formula; space group; method; remark; result
tetragonal MoAl2; I4/mmm; DFT (PBEsol); -; V/N 15.1 Å^3/atom
orthorhombic Cu2MnInF7; Imma; r2SCAN meta-GGA; -; largest atomic spin magnetic moment 4.600 Bohr magnetons
Na2TaNbO6; C2; r2SCAN+rVV10; doubtful: it includes the strain energy of another functional's geometry; E_form -2.76 eV per atom
trigonal In2SbAlAs4; P3m1; PET-OMat-S (machine-learned potential); -; stiffness matrix element C44 18.08 GPa